Simulation summary

PET-OMat-S (machine-learned potential) gives FeCoMn (space group P3m1, #156) an elastic constant C44 of 108.4 GPa, a Poisson's ratio (Hill average) of 0.234, a longitudinal speed of sound in a polycrystal of 6.223 km/s, a transverse speed of sound in a polycrystal of 3.667 km/s and an elastic Debye temperature of 555.9 K.

GFN1-xTB (tight binding) predicts that SiGe (space group P3m1) has an elastic constant C44 of 35.69 GPa, a Poisson's ratio (Hill average) of 0.282, a Vickers hardness (empirical estimate) of 6.037 GPa, a longitudinal speed of sound in a polycrystal of 6.024 km/s, a transverse speed of sound in a polycrystal of 3.319 km/s and an elastic Debye temperature of 387.0 K.

PET-MAD-S 1.6+D3(BJ) (machine-learned potential) predicts that TlGa₃AlSb₅ (space group R3m, #160) has an elastic constant C44 of 21.01 GPa, a Poisson's ratio (Hill average) of 0.284, a longitudinal speed of sound in a polycrystal of 3.724 km/s, a transverse speed of sound in a polycrystal of 2.046 km/s and an elastic Debye temperature of 218.2 K.

PET-OMat-S (machine-learned potential) gives Ti₂CrC₂N (space group I4mm, #107) an elastic constant C44 of 132.5 GPa.

DFT (PBEsol) predicts that L12-ordered Fe₃Pd has an elastic constant C44 of 77.49 GPa, a largest spin moment on one atom of 2.665 μB and a Poisson's ratio (Hill average) of 0.399.

Stillinger-Weber (force field) predicts that Hg4CdSeTe4 (space group R3m) has an elastic constant C44 of 14.49 GPa.

DFT (PBEsol) predicts that TiN (space group Fm3̄m, #225) (in the unit cell of HfN) has an elastic constant C44 of 132.6 GPa, a Poisson's ratio (Hill average) of 0.142, a longitudinal speed of sound in a polycrystal of 7.366 km/s, a transverse speed of sound in a polycrystal of 4.758 km/s and an elastic Debye temperature of 690.0 K. Measurements on unstrained TiN (cubic, Fm-3m) find a Poisson's ratio of 0.19. Measurements on unstrained TiN (rock-salt (B1), Fm-3m) find a Debye temperature of 636 K.

SevenNet-l3i5 (machine-learned potential) gives CdNi₂Si (space group P6₃/mmc, #194) an elastic constant C44 of 54.84 GPa, a Poisson's ratio (Hill average) of 0.312, a longitudinal speed of sound in a polycrystal of 4.844 km/s, a transverse speed of sound in a polycrystal of 2.534 km/s and an elastic Debye temperature of 350.1 K.

SevenNet-l3i5 (machine-learned potential) gives Sc₂InGaO₆ (space group P3̄m1, #164) an elastic constant C44 of 58.21 GPa, a Poisson's ratio (Hill average) of 0.374, a longitudinal speed of sound in a polycrystal of 6.558 km/s, a transverse speed of sound in a polycrystal of 2.946 km/s and an elastic Debye temperature of 424.8 K.

PET-OMat-S (machine-learned potential) predicts that K₃BaSe₂I (space group P4/mmm, #123) has an elastic constant C44 of 3.30 GPa, a Poisson's ratio (Hill average) of 0.318, a longitudinal speed of sound in a polycrystal of 3.171 km/s, a transverse speed of sound in a polycrystal of 1.637 km/s and an elastic Debye temperature of 154.2 K.

DFT (PBEsol) gives NiTi₂ (space group Fm3̄m, #225) an elastic constant C44 of 5.19 GPa, a Poisson's ratio (Hill average) of 0.459, a longitudinal speed of sound in a polycrystal of 5.182 km/s, a transverse speed of sound in a polycrystal of 1.421 km/s and an elastic Debye temperature of 191.6 K.

MACE-MPA-0 (machine-learned potential) gives ordered Hf₀.₅Zr₀.₅N (space group P3̄m1, #164) an elastic constant C44 of 123.7 GPa, a Poisson's ratio (Hill average) of 0.254, a longitudinal speed of sound in a polycrystal of 6.588 km/s, a transverse speed of sound in a polycrystal of 3.783 km/s and an elastic Debye temperature of 546.9 K.